| crystal | space group | system | method | result |
|---|---|---|---|---|
| rhombohedral AlF₃ | - | Mo_{Al} | r²SCAN | nearest-neighbor Mo-F distance (charge state -1) 2.09 Å; Mo off-site displacement, q = -1 0.00 Å |
| rutile MgF2 | P42/mnm | Mo on Mg's site | DD-RSH-CAM | nearest-neighbor Mo-F distance (charge state +1) 2.03 Å; Mo off-site displacement, q = +1 0.01 Å; nearest-neighbor Mo-F distance (charge state 0) 2.09 Å; Mo off-site displacement, q = 0 0.00 Å; nearest-neighbor Mo-F distance (charge state -2) 2.07 Å; Mo off-site displacement, q = -2 0.80 Å |